{"formula": "glassy Ge15S85", "xc": "r²SCAN+D3", "remark": "a learned potential made the glass", "per-atom formation energy [eV/atom]": -0.0877}
{"formula": "amorphous In73Zn17Ga10 oxide", "xc": "r²SCAN with HSE06's shift", "remark": "a learned potential made the glass", "n (λ = 633 nm)": 2.126}
{"formula": "glassy TiO2-BaO-Nb2O5 (19.4 mol% BaO and 7.5 mol% Nb2O5, balance TiO2)", "xc": "DFT (r2SCAN)", "remark": "a learned potential made the glass", "static dielectric constant": 24.5}
{"formula": "glassy SiO2-B2O3-SrO-TiO2 (16.8 mol% SrO, 16.8 mol% TiO2 and 11.7 mol% B2O3, balance SiO2)", "xc": "r²SCAN+rVV10", "remark": "a learned potential made the glass", "density ρ [g/cm^3]": 2.817, "tensile modulus [GPa]": 57.7, "average number of nearest neighbors per cation": 4.38, "average bond length [Å]": 1.869, "energy of formation ΔEf [eV/atom]": -2.99}